Calculated properties

gaseous SnMe2Et (name: ethyldimethyltin) was studied in G0W0@ωB97X-D3(BJ)//ωB97X-D3(BJ) (remark: not checked against measurements), where its binding energy of occupied level 13 (counted from the highest, with levels of like energy grouped) equals 21.8 eV, its binding energy of occupied level 14 (counted from the highest, with levels of like energy grouped) equals 22.1 eV and its binding energy of occupied level 15 (counted from the highest, with levels of like energy grouped) equals 23.9 eV.
gaseous MoClBr2 (name: dibromochloromolybdenum) was studied in G0W0@ωB97X-D3(BJ)//ωB97X-D3(BJ) (remark: not checked against measurements), where its binding energy of occupied level 13 (counted from the highest, with levels of like energy grouped) equals 13.8 eV, its binding energy of occupied level 14 (counted from the highest, with levels of like energy grouped) equals 24.2 eV and its binding energy of occupied level 15 (counted from the highest, with levels of like energy grouped) equals 25.0 eV.
gaseous HfCp(OH)2 (name: (cyclopentadienyl)dihydroxohafnium) was studied in G0W0@ωB97X-D3(BJ)//ωB97X-D3(BJ) (remark: not checked against measurements), where its binding energy of occupied level 13 (counted from the highest, with levels of like energy grouped) equals 18.1 eV, its binding energy of occupied level 14 (counted from the highest, with levels of like energy grouped) equals 22.6 eV, its binding energy of occupied level 15 (counted from the highest, with levels of like energy grouped) equals 27.0 eV, its binding energy of occupied level 16 (counted from the highest, with levels of like energy grouped) equals 29.4 eV and its binding energy of occupied level 17 (counted from the highest, with levels of like energy grouped) equals 39.0 eV.
gaseous CrOCl (name: chlorooxochromium) was studied in G0W0@ωB97X-D3(BJ)//ωB97X-D3(BJ) (remark: not checked against measurements), where its binding energy of occupied level 13 (counted from the highest, with levels of like energy grouped) equals 24.5 eV, its binding energy of occupied level 14 (counted from the highest, with levels of like energy grouped) equals 28.2 eV and its binding energy of occupied level 15 (counted from the highest, with levels of like energy grouped) equals 29.0 eV.
gaseous GaMe(OMe) (name: methoxo(methyl)gallium) was studied in G0W0@ωB97X-D3(BJ)//ωB97X-D3(BJ) (remark: not checked against measurements), where its binding energy of occupied level 13 (counted from the highest, with levels of like energy grouped) equals 30.0 eV.
gaseous Cu(OAc)2 (name: bis(acetato)copper) was studied in G0W0@ωB97X-D3(BJ)//ωB97X-D3(BJ) (remark: not checked against measurements), where its binding energy of occupied level 13 (counted from the highest, with levels of like energy grouped) equals 13.1 eV, its binding energy of occupied level 14 (counted from the highest, with levels of like energy grouped) equals 13.6 eV, its binding energy of occupied level 15 (counted from the highest, with levels of like energy grouped) equals 13.7 eV, its binding energy of occupied level 16 (counted from the highest, with levels of like energy grouped) equals 14.1 eV, its binding energy of occupied level 17 (counted from the highest, with levels of like energy grouped) equals 14.2 eV and its binding energy of occupied level 18 (counted from the highest, with levels of like energy grouped) equals 14.3 eV.
Within G0W0@ωB97X-D3(BJ)//ωB97X-D3(BJ), gaseous CoO(OH) (name: hydroxooxocobalt) (remark: not checked against measurements) is found to have a binding energy of occupied level 13 (counted from the highest, with levels of like energy grouped) of 15.1 eV, a binding energy of occupied level 14 (counted from the highest, with levels of like energy grouped) of 15.6 eV, a binding energy of occupied level 15 (counted from the highest, with levels of like energy grouped) of 16.8 eV, a binding energy of occupied level 16 (counted from the highest, with levels of like energy grouped) of 17.4 eV, a binding energy of occupied level 17 (counted from the highest, with levels of like energy grouped) of 27.3 eV and a binding energy of occupied level 18 (counted from the highest, with levels of like energy grouped) of 29.4 eV.
Within G0W0@ωB97X-D3(BJ)//ωB97X-D3(BJ), gaseous IrCp(PMe3) (name: (cyclopentadienyl)(trimethylphosphine)iridium) (remark: not checked against measurements) is found to have a binding energy of occupied level 13 (counted from the highest, with levels of like energy grouped) of 11.9 eV, a binding energy of occupied level 14 (counted from the highest, with levels of like energy grouped) of 12.9 eV, a binding energy of occupied level 15 (counted from the highest, with levels of like energy grouped) of 13.5 eV, a binding energy of occupied level 16 (counted from the highest, with levels of like energy grouped) of 13.5 eV, a binding energy of occupied level 17 (counted from the highest, with levels of like energy grouped) of 13.7 eV and a binding energy of occupied level 18 (counted from the highest, with levels of like energy grouped) of 13.8 eV.
gaseous Ru(CO)(CNMe) (name: carbonyl(methyl isocyanide)ruthenium) was studied in G0W0@ωB97X-D3(BJ)//ωB97X-D3(BJ) (remark: not checked against measurements; a ground state's spin is unsure), where its binding energy of occupied level 13 (counted from the highest, with levels of like energy grouped) equals 24.1 eV, its binding energy of occupied level 14 (counted from the highest, with levels of like energy grouped) equals 29.0 eV and its binding energy of occupied level 15 (counted from the highest, with levels of like energy grouped) equals 33.0 eV.
gaseous Si(NCO)3 (name: tris(isocyanato)silicon) was studied in G0W0@ωB97X-D3(BJ)//ωB97X-D3(BJ) (remark: not checked against measurements), where its binding energy of occupied level 13 (counted from the highest, with levels of like energy grouped) equals 34.5 eV.
Within G0W0@ωB97X-D3(BJ)//ωB97X-D3(BJ), gaseous La(vinyl)3 (name: trivinyllanthanum) (remark: not checked against measurements) is found to have a binding energy of occupied level 13 (counted from the highest, with levels of like energy grouped) of 25.8 eV.
gaseous nBu (name: butyl radical) was studied in G0W0@ωB97X-D3(BJ)//ωB97X-D3(BJ) (remark: not checked against measurements), where its binding energy of occupied level 13 (counted from the highest, with levels of like energy grouped) equals 25.4 eV.